According to PBEsol on r2SCAN+rVV10 geometries, a vacuum-separated HfO2 (101) slab containing 5 cation planes and constructed from the tetragonal structure (space group P42/nmc) (H2O adsorbed on both surfaces at 6 per 45 Å² each, indexed to lattice parameters 3.6, 3.6 and 5.2 Å) (remark: the same calculation in r2SCAN+rVV10 missed its lab check) has a surface energy (mean of both faces, relative to the crystal and free H2O at 0 K) of -0.92 J/m2 and an energy change from the bare film (per H2O taken up, negative if favorable) of -1.005 eV.
According to r2SCAN on r2SCAN+rVV10 geometries, a free-standing (100) film of 6 cation layers cut from antipolar orthorhombic (Pbca) Hf0.5Zr0.5O2 (indexed on a 10.0 × 5.2 × 5.1 Å cell, Hf and Zr in alternate planes, with 1 × (O replaced by NH) on each face per 27 Å² cell) (remark: not checked against measurements) has a surface energy (mean of both faces, relative to the crystal and free NH3 and H2O at 0 K) of 2.69 J/m2, an energy relative to the bulk monoclinic (P21/c) phase and free NH3 and H2O at 0 K of 782.5 meV per cation, an energy of the crystal that it was cut from relative to the bulk monoclinic (P21/c) phase of 40.9 meV per cation and an energy change from the bare film (per O replaced by NH, taking up NH3 and giving off H2O, negative if favorable) of 1.163 eV.